First-principles data

Q: What does r²SCAN give for O2Sc2Te in I4/mmm?
A: The bulk modulus divided by modulus of rigidity is 2.16, the v_l is 5.57 km/s, the v_t is 2.98 km/s, the Debye sound velocity v_D is 3.33 km/s, the Debye temperature is 391 K and the amorphous limit of the lattice thermal conductivity is 1.0 W m-1 K-1.

Task: estimate the r²SCAN result for Cu9DyMg2 in P6_3/mmc (remark: metallic, and in good metals electrons carry most of the heat).
Answer: bulk modulus divided by modulus of rigidity 2.40, v_l 4.81 km/s, v_t 2.49 km/s, Debye sound velocity v_D 2.79 km/s, Debye temperature 343 K and amorphous limit of the lattice thermal conductivity 0.93 W m-1 K-1

Task: estimate the r²SCAN result for MgNi2Sc2 in P4/mbm (remark: metallic, and in good metals electrons carry most of the heat).
Answer: bulk modulus divided by modulus of rigidity 3.57, v_l 5.24 km/s, v_t 2.37 km/s, Debye sound velocity v_D 2.67 km/s, Debye temperature 309 K and amorphous limit of the lattice thermal conductivity 0.84 W m-1 K-1

Task: estimate the r²SCAN+rVV10 result for AgBi2Sr2 in C2/m (remark: metallic, and in good metals electrons carry most of the heat).
Answer: bulk modulus divided by modulus of rigidity 2.06, v_l 2.96 km/s, v_t 1.61 km/s, Debye sound velocity v_D 1.79 km/s, Debye temperature 168 K and amorphous limit of the lattice thermal conductivity 0.34 W m-1 K-1

Task: estimate the r²SCAN result for Sr3Si5 in Cmcm (remark: metallic, and in good metals electrons carry most of the heat).
Answer: bulk modulus divided by modulus of rigidity 1.42, v_l 5.16 km/s, v_t 3.11 km/s, Debye sound velocity v_D 3.44 km/s, Debye temperature 353 K and amorphous limit of the lattice thermal conductivity 0.75 W m-1 K-1

Task: estimate the r²SCAN result for CuGaTaZn in Pmmm (remark: metallic, and in good metals electrons carry most of the heat).
Answer: bulk modulus divided by modulus of rigidity 1.90, v_l 4.98 km/s, v_t 2.77 km/s, Debye sound velocity v_D 3.09 km/s, Debye temperature 378 K and amorphous limit of the lattice thermal conductivity 0.99 W m-1 K-1

Q: What does r²SCAN give for AuNaO14S4 in P2_1/c?
A: The bulk modulus divided by modulus of rigidity is 1.77, the v_l is 3.06 km/s, the v_t is 1.74 km/s, the Debye sound velocity v_D is 1.93 km/s, the Debye temperature is 234 K and the amorphous limit of the lattice thermal conductivity is 0.60 W m-1 K-1.

Task: estimate the r²SCAN result for FeNi4Y in Cmmm (remark: metallic, and in good metals electrons carry most of the heat).
Answer: bulk modulus divided by modulus of rigidity 2.09, v_l 5.75 km/s, v_t 3.11 km/s, Debye sound velocity v_D 3.47 km/s, Debye temperature 432 K and amorphous limit of the lattice thermal conductivity 1.2 W m-1 K-1

Task: estimate the r²SCAN result for Al5Ir6Mg in Immm (remark: metallic, and in good metals electrons carry most of the heat).
Answer: bulk modulus divided by modulus of rigidity 1.68, v_l 5.62 km/s, v_t 3.24 km/s, Debye sound velocity v_D 3.60 km/s, Debye temperature 449 K and amorphous limit of the lattice thermal conductivity 1.2 W m-1 K-1

Q: What does r²SCAN give for Au4BaMgZn2 in R-3m (remark: metallic, and in good metals electrons carry most of the heat)?
A: The bulk modulus divided by modulus of rigidity is 3.17, the v_l is 2.88 km/s, the v_t is 1.36 km/s, the Debye sound velocity v_D is 1.53 km/s, the Debye temperature is 165 K and the amorphous limit of the lattice thermal conductivity is 0.41 W m-1 K-1.

Q: What does r²SCAN give for Fe3Pt in R-3m (remark: metallic, and in good metals electrons carry most of the heat)?
A: The bulk modulus divided by modulus of rigidity is 2.79, the v_l is 5.04 km/s, the v_t is 2.48 km/s, the Debye sound velocity v_D is 2.79 km/s, the Debye temperature is 352 K and the amorphous limit of the lattice thermal conductivity is 1.0 W m-1 K-1.

Q: What does r²SCAN+rVV10 give for Ca2ZnBiAs in P21/m?
A: The bulk modulus divided by modulus of rigidity is 1.89, the v_l is 3.43 km/s, the v_t is 1.91 km/s, the Debye sound velocity v_D is 2.13 km/s, the Debye temperature is 209 K and the amorphous limit of the lattice thermal conductivity is 0.44 W m-1 K-1.